Calculated properties

HfSi in Pnma, 0.2 at.% excess Si; r2SCAN + transition-state theory with r2SCAN vibrations (remark: this method missed its lab check on diffusion in compounds; a lower path may exist); Arrhenius activation energy at 300 °C of the net-transport (not tracer) diffusivity of Hf (along c): 3.34 eV; log10 of the net-transport (not tracer) diffusivity of Hf in cm²/s at 100 °C (along c): -50.1; log10 of the net-transport (not tracer) diffusivity of Hf in cm²/s at 300 °C (along c): -34.4; log10 of the net-transport (not tracer) diffusivity of Hf in cm²/s at 400 °C (along c): -30.1; prefactor of the net-transport (not tracer) diffusivity of Hf (along c): 9e-06 cm²/s; activation volume of the net-transport (not tracer) diffusivity of Hf (along c): 1.42 atomic volumes
Hf2Si in I4/mcm, 0.2 at.% excess Si; PBEsol + transition-state theory with r2SCAN vibrations (remark: the same calculation in r2SCAN missed its lab check on diffusion in compounds; a lower path may exist); Arrhenius activation energy at 300 °C of the net-transport (not tracer) diffusivity of Hf (in the basal plane): 4.97 eV; log10 of the net-transport (not tracer) diffusivity of Hf in cm²/s at 100 °C (in the basal plane): -68.5; log10 of the net-transport (not tracer) diffusivity of Hf in cm²/s at 300 °C (in the basal plane): -45.1; log10 of the net-transport (not tracer) diffusivity of Hf in cm²/s at 400 °C (in the basal plane): -38.6